First-principles data

LDA predicts that ReTe2 (space group P-3m1) has an electronic density of states near the Fermi level (within about 0.2 eV) of 0.881 states/eV per atom, a Fermi velocity averaged over the Fermi surface of 2.649 10⁵ m/s, a spin polarization near EF of 45.62 % and a largest single-site spin moment (m_max) of 0.825 Bohr magnetons.